DFT (r2SCAN) predicts that F_N-Sc_Ga in GaN (net spin 0 μB at charge +2 and 1 μB at charge +1) (remark: one charge is never the lowest (negative U); such values missed their lab check) has a Franck–Condon shift dFC in charge state +2, from the geometry of charge state +1 of 1.43 eV.
DD-r2SCAN predicts that Sr_Hf-V_O in m-HfO2 (on the O site with 3 Hf neighbours at a mean 2.08 Å, net spin 0 μB at charge 0 and 1 μB at charge -1) (remark: such values missed their lab check) has a Franck–Condon shift dFC in charge state 0, from the geometry of charge state -1 of 1.37 eV, a HR factor, q = 0, starting at the q = -1 geometry of 44, a ħω_eff, charge state q = 0, along the 0/-1 configuration coordinate of 26 meV, a Franck–Condon shift dFC in charge state -1, from the geometry of charge state 0 of 1.42 eV, a HR factor, q = -1, starting at the q = 0 geometry of 43 and a ħω_eff, charge state q = -1, along the 0/-1 configuration coordinate of 29 meV.
hybrid DFT (HSE06) gives interstitial C in 3C-SiC (F-43m) (net spin 0 μB at charge +2 and 1 μB at charge +1) (remark: such values missed their lab check) a Franck–Condon shift dFC in charge state +2, from the geometry of charge state +1 of 0.55 eV, a HR factor, q = +2, starting at the q = +1 geometry of 8.7, a ħω_eff, charge state q = +2, along the +2/+1 configuration coordinate of 58 meV, a Franck–Condon shift dFC in charge state +1, from the geometry of charge state +2 of 0.58 eV, a HR factor, q = +1, starting at the q = +2 geometry of 8.9 and a ħω_eff, charge state q = +1, along the +2/+1 configuration coordinate of 61 meV.
DFT (r2SCAN) predicts that Ag on Zn's site in zinc-blende ZnSe (F-43m) (net spin 1 μB at charge 0 and 0 μB at charge -1) (remark: such values missed their lab check) has a Franck–Condon shift dFC in charge state 0, from the geometry of charge state -1 of 0.10 eV, a HR factor, q = 0, starting at the q = -1 geometry of 5.2, a ħω_eff, charge state q = 0, along the 0/-1 configuration coordinate of 12 meV, a Franck–Condon shift dFC in charge state -1, from the geometry of charge state 0 of 0.12 eV, a HR factor, q = -1, starting at the q = 0 geometry of 6.1 and a ħω_eff, charge state q = -1, along the 0/-1 configuration coordinate of 13 meV.
HISS predicts that a Tc_Ge center in Ge (net spin 1 μB at charge 0 and 0 μB at charge -1) (remark: such values missed their lab check) has a Franck–Condon shift dFC in charge state 0, from the geometry of charge state -1 of 0.06 eV, a HR factor, q = 0, starting at the q = -1 geometry of 2.7, a ħω_eff, charge state q = 0, along the 0/-1 configuration coordinate of 22 meV, a Franck–Condon shift dFC in charge state -1, from the geometry of charge state 0 of 0.06 eV, a HR factor, q = -1, starting at the q = 0 geometry of 2.7 and a ħω_eff, charge state q = -1, along the 0/-1 configuration coordinate of 23 meV.
hybrid DFT (HSE06) gives a W_i center in GaAs (net spin 1 μB at charge +1 and 0 μB at charge 0) (remark: such values missed their lab check) a Franck–Condon shift dFC in charge state +1, from the geometry of charge state 0 of 0.18 eV, a HR factor, q = +1, starting at the q = 0 geometry of 15, a ħω_eff, charge state q = +1, along the +1/0 configuration coordinate of 12 meV, a Franck–Condon shift dFC in charge state 0, from the geometry of charge state +1 of 0.17 eV, a HR factor, q = 0, starting at the q = +1 geometry of 12 and a ħω_eff, charge state q = 0, along the +1/0 configuration coordinate of 13 meV.
hybrid DFT (HSE06) gives a Pt_Mg center in MgO (net spin 0 μB at charge +2 and 1 μB at charge +1) (remark: such values missed their lab check) a Franck–Condon shift dFC in charge state +2, from the geometry of charge state +1 of 1.72 eV, a HR factor, q = +2, starting at the q = +1 geometry of 23, a ħω_eff, charge state q = +2, along the +2/+1 configuration coordinate of 70 meV, a Franck–Condon shift dFC in charge state +1, from the geometry of charge state +2 of 1.79 eV, a HR factor, q = +1, starting at the q = +2 geometry of 26 and a ħω_eff, charge state q = +1, along the +2/+1 configuration coordinate of 64 meV.
DFT (r2SCAN) gives Al_Ga-V_O in beta-Ga2O3 (C2/m) (on the Ga site with 6 O neighbours at a mean 2.00 Å and the O site with 3 Ga neighbours at a mean 1.87 Å, net spin 1 μB at charge +1 and 0 μB at charge 0, in a metastable form at charge +1) (remark: one charge is never the lowest (negative U); the pair isn't bound at some charges; such values missed their lab check) a Franck–Condon shift dFC in charge state +1, from the geometry of charge state 0 of 1.09 eV, a HR factor, q = +1, starting at the q = 0 geometry of 36, a ħω_eff, charge state q = +1, along the +1/0 configuration coordinate of 24 meV, a Franck–Condon shift dFC in charge state 0, from the geometry of charge state +1 of 1.29 eV, a HR factor, q = 0, starting at the q = +1 geometry of 35 and a ħω_eff, charge state q = 0, along the +1/0 configuration coordinate of 31 meV.
DFT (r2SCAN) predicts that O_C-V_C in cubic diamond (C) (net spin 3 μB at charge -1 and 2 μB at charge -2) (remark: the spin is unsure; such values missed their lab check) has a Franck–Condon shift dFC in charge state -1, from the geometry of charge state -2 of 0.22 eV, a HR factor, q = -1, starting at the q = -2 geometry of 3.3, a ħω_eff, charge state q = -1, along the -1/-2 configuration coordinate of 69 meV, a Franck–Condon shift dFC in charge state -2, from the geometry of charge state -1 of 0.05 eV, a HR factor, q = -2, starting at the q = -1 geometry of 0.81 and a ħω_eff, charge state q = -2, along the -1/-2 configuration coordinate of 62 meV.
DFT (r2SCAN) gives V_O-V_Zn in ZnO (net spin 1 μB at charge +1 and 0 μB at charge 0) (remark: one charge would lose its carrier to a band; such values missed their lab check) a Franck–Condon shift dFC in charge state +1, from the geometry of charge state 0 of 0.26 eV, a HR factor, q = +1, starting at the q = 0 geometry of 5.1, a ħω_eff, charge state q = +1, along the +1/0 configuration coordinate of 23 meV, a Franck–Condon shift dFC in charge state 0, from the geometry of charge state +1 of 0.28 eV, a HR factor, q = 0, starting at the q = +1 geometry of 5.6 and a ħω_eff, charge state q = 0, along the +1/0 configuration coordinate of 27 meV.
DD-r2SCAN gives Pt on Si's site next to S on Si's site in diamond cubic Si (Fd-3m) (net spin 0 μB at charge +2 and 1 μB at charge +1) (remark: such values missed their lab check) a Franck–Condon shift dFC in charge state +2, from the geometry of charge state +1 of 0.12 eV, a HR factor, q = +2, starting at the q = +1 geometry of 5.4, a ħω_eff, charge state q = +2, along the +2/+1 configuration coordinate of 22 meV, a Franck–Condon shift dFC in charge state +1, from the geometry of charge state +2 of 0.12 eV, a HR factor, q = +1, starting at the q = +2 geometry of 5.3 and a ħω_eff, charge state q = +1, along the +2/+1 configuration coordinate of 22 meV.
hybrid DFT (HSE06) gives a vacancy of As in cubic BAs (F-43m) (net spin 0 μB at charge +1 and 1 μB at charge 0) (remark: the same atoms are lower as another defect; such values missed their lab check) a Franck–Condon shift dFC in charge state +1, from the geometry of charge state 0 of 0.07 eV, a HR factor, q = +1, starting at the q = 0 geometry of 2.4, a ħω_eff, charge state q = +1, along the +1/0 configuration coordinate of 28 meV, a Franck–Condon shift dFC in charge state 0, from the geometry of charge state +1 of 0.06 eV, a HR factor, q = 0, starting at the q = +1 geometry of 2.3 and a ħω_eff, charge state q = 0, along the +1/0 configuration coordinate of 28 meV.
hybrid DFT (HSE06) predicts that a F_O center in α-Al2O3 (R-3c) (net spin 0 μB at charge +1 and 1 μB at charge 0) (remark: one charge is never the lowest (negative U); from an extrapolated curve; such values missed their lab check) has a Franck–Condon shift dFC in charge state 0, from the geometry of charge state +1 of 2.13 eV and a HR factor, q = 0, starting at the q = +1 geometry of 40.
DFT (r2SCAN) predicts that a Si_Y center in cubic Y2O3 (on the Y site with 6 O neighbours at a mean 2.28 Å, net spin 0 μB at charge +1 and 1 μB at charge 0) (remark: one charge is never the lowest (negative U); such values missed their lab check) has a Franck–Condon shift dFC in charge state +1, from the geometry of charge state 0 of 1.10 eV, a HR factor, q = +1, starting at the q = 0 geometry of 29, a ħω_eff, charge state q = +1, along the +1/0 configuration coordinate of 33 meV and a ħω_eff, charge state q = 0, along the +1/0 configuration coordinate of 31 meV.
DD-r2SCAN gives Hf on Al's site in wurtzite AlN (P63mc) (net spin 0 μB at charge +1 and 1 μB at charge 0) (remark: such values missed their lab check) a Franck–Condon shift dFC in charge state +1, from the geometry of charge state 0 of 1.16 eV, a HR factor, q = +1, starting at the q = 0 geometry of 25, a ħω_eff, charge state q = +1, along the +1/0 configuration coordinate of 41 meV, a Franck–Condon shift dFC in charge state 0, from the geometry of charge state +1 of 0.88 eV, a HR factor, q = 0, starting at the q = +1 geometry of 19 and a ħω_eff, charge state q = 0, along the +1/0 configuration coordinate of 39 meV.
HISS predicts that N on B's site in BN (F-43m) (net spin 0 μB at charge 0 and 1 μB at charge -1) (remark: a lower electronic state was found; from an extrapolated curve; such values missed their lab check) has a Franck–Condon shift dFC in charge state -1, from the geometry of charge state 0 of 2.80 eV and a HR factor, q = -1, starting at the q = 0 geometry of 34.
DD-r2SCAN gives Zn on Ga's site next to a vacancy of Ga in InGaZnO4 (P2/m) (with its cations ordered, net spin 4 μB at charge +2 and 3 μB at charge +1) (remark: the same atoms are lower as another defect; such values missed their lab check) a Franck–Condon shift dFC in charge state +2, from the geometry of charge state +1 of 0.86 eV, a HR factor, q = +2, starting at the q = +1 geometry of 35, a ħω_eff, charge state q = +2, along the +2/+1 configuration coordinate of 19 meV, a Franck–Condon shift dFC in charge state +1, from the geometry of charge state +2 of 1.29 eV, a HR factor, q = +1, starting at the q = +2 geometry of 40 and a ħω_eff, charge state q = +1, along the +2/+1 configuration coordinate of 28 meV.
hybrid DFT (HSE06) predicts that C_Si-Ti_Si in beta-Si3N4 (P63/m) (net spin 0 μB at charge -2 and 1 μB at charge -3, in a metastable form at charge -3) (remark: the spin is unsure; such values missed their lab check) has a Franck–Condon shift dFC in charge state -2, from the geometry of charge state -3 of 0.74 eV, a HR factor, q = -2, starting at the q = -3 geometry of 13, a ħω_eff, charge state q = -2, along the -2/-3 configuration coordinate of 47 meV, a Franck–Condon shift dFC in charge state -3, from the geometry of charge state -2 of 0.73 eV, a HR factor, q = -3, starting at the q = -2 geometry of 13 and a ħω_eff, charge state q = -3, along the -2/-3 configuration coordinate of 46 meV.
DD-r2SCAN predicts that a H_i center in 2H-WS2 (net spin 1 μB at charge 0 and 0 μB at charge -1) (remark: such values missed their lab check) has a Franck–Condon shift dFC in charge state 0, from the geometry of charge state -1 of 0.10 eV, a HR factor, q = 0, starting at the q = -1 geometry of 4.9, a ħω_eff, charge state q = 0, along the 0/-1 configuration coordinate of 21 meV, a Franck–Condon shift dFC in charge state -1, from the geometry of charge state 0 of 0.12 eV, a HR factor, q = -1, starting at the q = 0 geometry of 5.1 and a ħω_eff, charge state q = -1, along the 0/-1 configuration coordinate of 23 meV.
hybrid DFT (HSE06) gives C_O-F_O in alpha-quartz SiO2 (P3221) (net spin 0 μB at charge +3 and 1 μB at charge +2) (remark: one charge is never the lowest (negative U); the pair isn't bound at some charges; an unsure charge correction; such values missed their lab check) a Franck–Condon shift dFC in charge state +3, from the geometry of charge state +2 of 1.58 eV, a HR factor, q = +3, starting at the q = +2 geometry of 26, a ħω_eff, charge state q = +3, along the +3/+2 configuration coordinate of 53 meV, a Franck–Condon shift dFC in charge state +2, from the geometry of charge state +3 of 1.60 eV, a HR factor, q = +2, starting at the q = +3 geometry of 27 and a ħω_eff, charge state q = +2, along the +3/+2 configuration coordinate of 53 meV.
DFT (r2SCAN) gives a N_O center in rutile GeO2 (P42/mnm) (net spin 0 μB at charge +5 and 1 μB at charge +4, in a metastable form at charge +4) (remark: it has rearranged away from the named sites; the same atoms are lower as another defect; an unsure charge correction; from an extrapolated curve; such values missed their lab check) a Franck–Condon shift dFC in charge state +4, from the geometry of charge state +5 of 0.99 eV and a HR factor, q = +4, starting at the q = +5 geometry of 21.
HISS gives Ta on Ti's site in rutile TiO2 (P42/mnm) (net spin 0 μB at charge +1 and 1 μB at charge 0) (remark: depends on the cell's size; such values missed their lab check) a Franck–Condon shift dFC in charge state +1, from the geometry of charge state 0 of 1.10 eV, a HR factor, q = +1, starting at the q = 0 geometry of 15, a ħω_eff, charge state q = +1, along the +1/0 configuration coordinate of 66 meV, a Franck–Condon shift dFC in charge state 0, from the geometry of charge state +1 of 0.94 eV, a HR factor, q = 0, starting at the q = +1 geometry of 14 and a ħω_eff, charge state q = 0, along the +1/0 configuration coordinate of 62 meV.
HISS predicts that a N_i center in ordered Hf0.5Zr0.5O2 (Pc) (net spin 0 μB at charge +3 and 1 μB at charge +2, in a metastable form at charge +3) (remark: such values missed their lab check) has a Franck–Condon shift dFC in charge state +3, from the geometry of charge state +2 of 1.62 eV, a HR factor, q = +3, starting at the q = +2 geometry of 41, a ħω_eff, charge state q = +3, along the +3/+2 configuration coordinate of 35 meV, a Franck–Condon shift dFC in charge state +2, from the geometry of charge state +3 of 1.54 eV, a HR factor, q = +2, starting at the q = +3 geometry of 34 and a ħω_eff, charge state q = +2, along the +3/+2 configuration coordinate of 41 meV.
DFT (r2SCAN) gives a Pt_Ga center in GaP (net spin 2 μB at charge +1 and 3 μB at charge 0) (remark: the spin is unsure; such values missed their lab check) a Franck–Condon shift dFC in charge state +1, from the geometry of charge state 0 of 0.09 eV, a HR factor, q = +1, starting at the q = 0 geometry of 4.4, a ħω_eff, charge state q = +1, along the +1/0 configuration coordinate of 17 meV, a Franck–Condon shift dFC in charge state 0, from the geometry of charge state +1 of 0.10 eV, a HR factor, q = 0, starting at the q = +1 geometry of 4.8 and a ħω_eff, charge state q = 0, along the +1/0 configuration coordinate of 18 meV.
DD-r2SCAN gives a V_Sr center in tetragonal SrTiO3 (I4/mcm) (net spin 1 μB at charge -1 and 0 μB at charge -2) (remark: one charge is never the lowest (negative U); depends on the cell's size; may include a distortion of the host itself; from an extrapolated curve; such values missed their lab check) a Franck–Condon shift dFC in charge state -1, from the geometry of charge state -2 of 1.20 eV and a HR factor, q = -1, starting at the q = -2 geometry of 44.
DFT (r2SCAN) gives a C_O center in monoclinic ZrO2 (P21/c) (on the O site with 3 Zr neighbours at a mean 2.09 Å, net spin 1 μB at charge +3 and 2 μB at charge +2) (remark: it has rearranged away from the named sites; one charge is never the lowest (negative U); the spin is unsure; from an extrapolated curve; such values missed their lab check) a Franck–Condon shift dFC in charge state +2, from the geometry of charge state +3 of 3.10 eV.
hybrid DFT (HSE06) gives interstitial H in wurtzite BeO (P63mc) (net spin 0 μB at charge +1 and 1 μB at charge 0, in a metastable form at charge +1) (remark: one charge is never the lowest (negative U); such values missed their lab check) a Franck–Condon shift dFC in charge state +1, from the geometry of charge state 0 of 3.97 eV.
r2SCAN with HSE06 band edges gives a Nb_Si center in ordered Ge0.25Si0.75 (P-4m2) (an ordered alloy, on the 2g site with 2 Si + 2 Ge neighbours at a mean 2.38 Å) (remark: a charge may not be stable; unreliable, as a larger cell changes the relaxation energy greatly; this method missed its lab check on levels) a reorganization energy for electron capture by the q = +1 defect of 0.34 eV and an average phonon energy for electron capture in charge state +1 of 17 meV.
DD-r2SCAN predicts that an Os_In center in c-In2O3 (on the In site with 6 O neighbours at a mean 2.19 Å, net spin 2 μB at charge +3 and 3 μB at charge +2, in a metastable form at charge +2) (remark: such values missed their lab check) has a Franck–Condon shift dFC in charge state +3, from the geometry of charge state +2 of 1.03 eV, a HR factor, q = +3, starting at the q = +2 geometry of 27, a ħω_eff, charge state q = +3, along the +3/+2 configuration coordinate of 34 meV, a Franck–Condon shift dFC in charge state +2, from the geometry of charge state +3 of 1.19 eV, a HR factor, q = +2, starting at the q = +3 geometry of 31 and a ħω_eff, charge state q = +2, along the +3/+2 configuration coordinate of 35 meV.
DD-RSH-CAM gives a Pt_In center in ordered In0.75Al0.25As (P-43m) (an ordered alloy) (remark: unreliable, as a larger cell changes the relaxation energy greatly) an E_rel (h⁺ capture at q = -1) of 0.23 eV and a mean phonon energy Eph for capture of a hole by the -1 charge state of 19 meV.
hybrid DFT (HSE06) gives a C_O center in rutile SnO2 (net spin 0 μB at charge +4 and 1 μB at charge +3, in a metastable form at charge +3) (remark: it has rearranged away from the named sites; one charge is never the lowest (negative U); the same atoms are lower as another defect; an unsure charge correction; such values missed their lab check) a Franck–Condon shift dFC in charge state +4, from the geometry of charge state +3 of 0.91 eV, a HR factor, q = +4, starting at the q = +3 geometry of 29, a ħω_eff, charge state q = +4, along the +4/+3 configuration coordinate of 25 meV, a ħω_eff, charge state q = +3, along the +4/+3 configuration coordinate of 19 meV and a luminescence band width at 0 K for capture of a hole by the defect with charge +3 of 0.49 eV.